Calculated properties

Q: What does CCSD(T)-corrected RPA+rSE//r2SCAN+rVV10 give for NH₃ on the 2×1 reconstructed Si(100) surface terminated by one H per dimer atom (intact molecule, surface coverage 0.85 nm^-2) (remark: not checked against measurements)?
A: The adsorption energy (negative if bound) is -0.25 eV.

Task: estimate the HSE result for Ni(Si) in beta-silicon carbide (energetically preferred configuration in each charge state) (remark: not checked against measurements).
Answer: change in formation energy at a hydrostatic volume change of -1.5% (charge -1, Fermi level at the valence band top) 66 meV, change in formation energy at a hydrostatic volume change of +1.5% (charge -1, Fermi level at the valence band top) -66 meV, change in formation energy at -2% biaxial strain in the (001) plane in the most favourable orientation (charge -1, Fermi level at the valence band top) 13 meV, change in formation energy at +2% biaxial strain in the (001) plane in the most favourable orientation (charge -1, Fermi level at the valence band top) -283 meV, change in formation energy at -1% strain under uniaxial stress along [110] in the most favourable orientation (charge -1, Fermi level at the valence band top) -41 meV and change in formation energy at +1% strain under uniaxial stress along [110] in the most favourable orientation (charge -1, Fermi level at the valence band top) -74 meV

Q: What does PBEsol on HSE06 geometries give for C(Si)-Ga(Si) in quartz (silica) (P3₂21, No. 154) (charge 0, spin 1/2, about C1 symmetry, nucleus: O with 2 Si at 1.60 to 1.62 Å, 2.58 Å from the atom with the most spin)?
A: The isotropic ¹⁷O hyperfine coupling a is 0.12 MHz, the axial ¹⁷O hyperfine coupling b (A∥ = a + 2b) is -14.8 MHz, the quadrupole coupling eQVzz/h of ¹⁷O is -4.64 MHz and the net spin on the atom (in its Voronoi cell) is 0.086 electrons.

Q: What does r²SCAN give for a substitutional H on an O site in amorphous indium gallium oxide (In/Ga = 3/1) (charge state -1, H bonded to Ga (1.76 Å) and In (2.05 Å), closest O 2.72 Å away from H) (remark: a learned potential made the glass; this method's wavenumbers just missed their lab check)?
A: The highest harmonic wavenumber of H is 1216 cm-1 and the Bader charge of H is -0.49 e.

Q: What does r²SCAN give for a suspended (001)-oriented film, 0.64 nm in thickness, of TiSi₂ (titanium disilicide) (Fddd, No. 70) (a shortest and c longest, 3 atomic planes, 5.1 Cl adatoms per nm² in an ordered array on the upper surface, 300 K, current ∥ [1-10], atomic-sphere projection)?
A: The share of the ballistic conductance (on the adsorbed Cl) is 2.9 %, the share of the ballistic conductance (layer 1 from the top, Ti/Si) is 27.9 %, the share of the ballistic conductance (layer 2 from the top, Ti/Si) is 28.9 % and the share of the ballistic conductance (layer 3 from the top, Ti/Si) is 40.2 %.

Q: What does PBEsol ΔSCF on r2SCAN+rVV10 geometries give for a Si atom (in C2H6NSi; bonded to N, and to 3 Ru of the surface) of reacted SiH3(NMe2) (split into C2H7NSi (on Ru) and 2 × H (on Ru)) on Ru(0001)-p(2×2)-O (θ = 1/4, hcp sites) (adsorption density 0.99 nm⁻²) (remark: not checked against measurements; other products may be lower)?
A: The core-level Si 2p3/2 binding-energy shift (relative to Si bonded to 3 H and N in gaseous SiH3(NMe2), after adding the adsorbate-free surface's work function) is -1.51 eV.

Q: What does r2SCAN+rVV10 give for Y,Si-codoped m-ZrO₂ (P21/c), 12.5% Y and 6.25% Si per cation site, compensating V_O on 3.12% of O sites (zero stress, one Zr₂₆Y₄Si₂O₆₂ special quasirandom structure (SQS)) (remark: not checked against measurements; the monoclinic phase is strongly distorted)?
A: The energy relative to the polar Pca21 phase is -0.3 meV per formula unit.

Task: estimate the HSE result for interstitial H in amorphous In-Zn oxide (In:Zn = 1:3) (153-atom sample no. 3) (remark: a learned potential made the glass; the activation energy is too high, to judge by measurements).
Answer: long-range migration barrier from the deepest site (charge +1) 1.53 eV

Task: estimate the r2SCAN+rVV10 result for wurtzite-type AlN with chromium substituted on 50% of the cation sites (zero stress, one Al₂₄Cr₂₄N₄₈ special quasirandom structure (SQS)) (remark: an electronic state is unsure).
Answer: mean Bader charge of Al 2.50 e, mean Bader charge of Cr 1.55 e and mean Bader charge of N -2.03 e

Q: What does r²SCAN give for an O atom (of a hydroxyl; neighbours Zn at 2.04 Å (which has 4 O), In at 2.15 Å (6 O), In at 2.18 Å (6 O); H at 1.023 Å; 1.02 Å from the defect) at interstitial H (charge -1; as a hydroxyl; nearest metals In at 2.4 Å, Zn at 2.6 Å, In at 2.8 Å, In at 2.8 Å and In at 3.1 Å) in a-In–Ga–Zn–O with cation ratio In:Ga:Zn = 4:1:1 (remark: not checked against measurements; a learned potential made the glass; metals trap two of the electrons, and in HSE06 such forms are almost never as stable as charge +1; includes a lasting rearrangement of the glass; without the cell's charged background, about 0.2 eV higher per unit of positive charge; with the core hole its sign may differ)?
A: The initial-state O 1s binding-energy shift (relative to its element's mean in the defect-free film) is 0.19 eV and the initial-state O 1s binding-energy shift (relative to the same atom without the defect) is -0.04 eV.

Task: estimate the r2SCAN-D4/SMD//B3LYP-D4 result for Si–Si oxidation by HO₂⁻(aq) in silicon modeled as the SiH(SiH₃)₂-SiH₃ cluster (reactants plus 3 explicit H2O, etchant conc. 1 M, multistep oxidative route) (remark: this method missed its lab check).
Answer: Gibbs energy of the reactant complex relative to the separated reactants (25 °C) 24.1 kJ/mol, Gibbs energy of the first transition state relative to the separated reactants (Si-O forms, 25 °C) 30.6 kJ/mol, Gibbs energy of the intermediate relative to the separated reactants (with the bond whole, 25 °C) 13.1 kJ/mol, Gibbs energy of the second transition state relative to the separated reactants (Si-O forms, Si-Si breaks, O-O breaks and H transfer, 25 °C) 16.7 kJ/mol and Gibbs energy of the product complex relative to the separated reactants (25 °C) -473.6 kJ/mol

Q: What does RPBE on r2SCAN geometries give for Bi substituting for Ta in amorphous Ta₂N (site-averaged) (remark: not checked against measurements; a learned potential made the glass; only 1 site gave a value; sites were chosen for an easy hop of the host's atom)?
A: The barrier to hop into a neighbouring Ta vacancy is 0.89 eV.

Q: What does LAK on r2SCAN geometries give for an O atom (bonded to 4 In; 3.04 Å from the defect) at interstitial H (charge -1; as H on metal; nearest metals In at 1.9 Å, In at 2.0 Å, In at 2.8 Å, In at 2.8 Å and In at 3.1 Å) in amorphous In2O3 (remark: such values missed their lab check; a learned potential made the glass; usually not the lowest form at this charge; includes a lasting rearrangement of the glass)?
A: The quadrupole coupling C_Q of ¹⁷O is -2.11 MHz.

Task: estimate the scalar-relativistic r2SCAN result for a two-atom system of uncharged Be and W in free space (unrestricted formalism, lowest electronic state obtained).
Answer: net number of unpaired spins (0.15 Å apart) 2, net number of unpaired spins (0.2 Å apart) 2, net number of unpaired spins (0.4 Å apart) 2, net number of unpaired spins (0.45 Å apart) 2, net number of unpaired spins (0.5 Å apart) 2 and net number of unpaired spins (0.6 Å apart) 2

Q: What does PBE0-D3(BJ)//ωB97X-D3(BJ) give for electron-impact ion-pair formation from gas-phase BH₂(OH) giving BH(OH)⁺ and H⁻ (remark: not checked against measurements)?
A: The thermochemical threshold energy at 0 K is 10.74 eV.

Q: What does harmonic transition-state theory on rev-vdW-DF2 give for the dissociation of adsorbed CF₂O into adsorbed CF₂ and O on Rh(111) (remark: this method missed its lab check on barriers)?
A: The log10 of the forward rate constant in s⁻¹ (200 °C) is 3.2, the log10 of the forward rate constant in s⁻¹ (300 °C) is 5.0, the log10 of the forward rate constant in s⁻¹ (400 °C) is 6.2, the log10 of the backward rate constant in s⁻¹ (300 °C, per site at unit coverages) is 3.7 and the log10 of the reaction probability per collision from the gas (300 °C) is -7.4.

Q: What does HSE give for Au on Si's site in beta-Si3N4 (P63/m) (with the pure elements as reservoirs) (remark: not checked against measurements)?
A: The formation energy with Fermi level at valence band top (charge -3) is 18.08 eV.

Task: estimate the rev-vdW-DF2 result for beta-zirconium diiodide (remark: not checked against measurements).
Answer: energy of formation (from solid Zr and I₂ gas) -1.19 eV per atom

Q: What does r²SCAN give for an In atom (bonded to 5 O and 1 H; to 5 O without the defect; 2.18 Å from the defect) at interstitial H (charge -1; as H on metal; nearest metals Zn at 1.7 Å, Zn at 1.9 Å, In at 2.2 Å, Ga at 2.7 Å and Ga at 3.1 Å) in amorphous InGaZnO4 (cooled at 3 K/ps) (remark: such values missed their lab check, which had only other elements; a learned potential made the glass; usually not the lowest form at this charge; includes a lasting rearrangement of the glass)?
A: The quadrupole coupling C_Q of ¹¹⁵In is 201 MHz and the field-gradient asymmetry η is 0.04.

Q: What does scalar-relativistic CCSD(T) give for a two-atom system of uncharged C and Ca in free space (lowest state found, E(AB) − E(A) − E(B)) (remark: not checked against measurements)?
A: The interaction energy (0.8 Å apart) is 67.89 eV, the interaction energy (0.9 Å apart) is 39.41 eV, the interaction energy (1 Å apart) is 23.42 eV, the interaction energy (1.1 Å apart) is 14.42 eV, the interaction energy (1.2 Å apart) is 9.218 eV and the interaction energy (1.3 Å apart) is 6.016 eV.

Q: What does r2SCAN-D4/SMD//B3LYP-D4 give for Si–N bond cleavage by HF together with H₃O⁺ in the silicon nitride cluster model Si(OH)₂F-NHSiH₃ in aqueous solution (with 3 extra water molecules treated explicitly, 1 mol L⁻¹ preassembled etchant, via an associative pathway) (remark: this method missed its lab check; ωB97M-V's Si-N barriers are far below those from measured etch rates)?
A: The Gibbs energy barrier at 25 °C (largest rise from the reactants or any minimum reached first) is 36.9 kJ/mol and the log10 of the Eyring rate per bond in s⁻¹ (25 °C, 1 mol/L of preassociated etchant) is 6.3.

Q: What does rev-vdW-DF2 give for a monolayer of HfS₂ atop a polar Ga₂S₃ monolayer isostructural with α-In₂Se₃ (1×1 HfS₂ on the tetrahedral side of a 1×1 polar layer strained to match, P toward HfS₂) (remark: not checked against measurements)?
A: The valence band offset (HfS2's edge minus the polar layer's) is -0.938 eV, the valence band edge of HfS2 relative to the vacuum below the polar layer is -7.898 eV and the conduction band edge of HfS2 relative to the vacuum below the polar layer is -6.728 eV.

Task: estimate the ωB97X-D3(BJ) result for the gas-phase oxidative-addition reaction [Rh(acac)(CO)] + NH₃ → [RhH(acac)(NH₂)(CO)] (acac: acetylacetonate).
Answer: Hirshfeld charge on the Rh in the first reactant 0.26 e, N-H distance (reacting bond in the second reactant) 1.01 Å, N-H Mayer bond order (reacting bond in the second reactant) 1.00 and Hirshfeld charge on the N in the second reactant -0.33 e

Task: estimate the optB88-vdW on rev-vdW-DF2 geometries result for an ordered monolayer of the carboxylic acid C19H38O2 (R-COOH → RCOO* + ½ H2, R = octadecyl) on bare Mo(110) surface (3.58 molecules/nm², 1 per cell) (remark: this kind of calculation missed its lab check; such changes were mostly too negative; noisy by about 0.05 eV; a carboxylate has bent over, and binds through its carbon too).
Answer: change in work function on coating -0.82 eV

Q: What does a collision-limit estimate on PBE0-D3(BJ) give for the gas-phase reaction Ti(CH2Ph)(NMe2)3 → Ti(NMe2)3 + CH2Ph (remark: not checked against measurements)?
A: The log10 of an upper bound on the high-pressure rate constant in s⁻¹ (200 °C) is -5.4, the log10 of an upper bound on the high-pressure rate constant in s⁻¹ (300 °C) is -0.9 and the log10 of an upper bound on the high-pressure rate constant in s⁻¹ (400 °C) is 2.2.

Q: What does B2GP-PLYP-D3(BJ)//ωB97X-D3(BJ) give for the gas-phase dissociative electron attachment e⁻ + Bi(vinyl)3 → Bi(vinyl)2⁻ + C2H3 (remark: not checked against measurements)?
A: The thermochemical threshold energy at 0 K is 1.18 eV.

Q: What does rev-vdW-DF2 give for SiCl₂N(CH₃)₂* → SiClN(CH₃)₂* + Cl* on Si-terminated TiSi(210) (b < c < a) (remark: this method missed its lab check)?
A: The activation barrier from the adsorbed reactant is 0.03 eV.

Task: estimate the r2SCAN+rVV10 result for a free-standing (011) film of 8 cation layers cut from monoclinic (P21/c) HfO2 (with 1 × (O replaced by 2 Cl) on each face per 37 Å² cell) (remark: not checked against measurements).
Answer: spacing between cation layers 1 and 2 (counted from the surface, mean of both faces) 1.461 Å, spacing between cation layers 2 and 3 (counted from the surface, mean of both faces) 2.156 Å, spacing between cation layers 3 and 4 (counted from the surface, mean of both faces) 1.518 Å and spacing between cation layers 4 and 5 (counted from the surface, mean of both faces) 2.157 Å

Q: What does PBE0-D3(BJ)//ωB97X-D3(BJ) give for the gas-phase dissociative ionization e⁻ + YCl3(OH2) → YCl2(OH2) + Cl⁺ + 2 e⁻ (remark: not checked against measurements)?
A: The thermochemical threshold energy at 0 K is 18.49 eV.

Q: What does LC-ωPBE-D3(BJ)/SMD//B3LYP-D4 give for the aqueous Ge(SiH₃)(OH)₂-SiH₃ + F⁻ reaction (Ge–Si cleavage, SiGe cluster model) (associative pathway, 4 additional explicit waters, etchant concentration 1 mol/L) (remark: this method missed its lab check; the change with temperature is unreliable; ωB97M-V's barriers for Ge and SiGe are far above those from measured etch rates)?
A: The log10 of the Eyring rate per bond in s⁻¹ (80 °C, 1 mol/L of etchant) is -10.2.

Task: estimate the RPBE//r2SCAN+rVV10 result for the ligand transfer F* + TiCl4 → Cl* + TiFCl3, which hands Cl to a top Ga atom (originally bonded to 5 F) on GaF3(01-12) at its fivefold site (2.01 nm² cell) (remark: not checked against measurements; the ligand ends on another atom).
Answer: reaction energy (from the separated reactants to the separated products) -0.37 eV and desorption energy of the gaseous product -0.78 eV

Task: estimate the r2SCAN ΔSCF result for Si(Ge)-Hᵢ in rutile germanium dioxide (P4₂/mnm, No. 136) (charge +1, atom: Si with 6 O at 1.71 to 2.04 Å, part of the defect) (remark: such values missed their lab check; the frozen core may make Si's shifts 10 to 20% too large).
Answer: core-level Si 2p binding-energy shift (relative to Si on Ge's site at charge 0) 0.42 eV, initial-state part of the Si 2p shift (relative to Si on Ge's site at charge 0) 0.39 eV and final-state (screening) part of the Si 2p shift (relative to Si on Ge's site at charge 0) 0.03 eV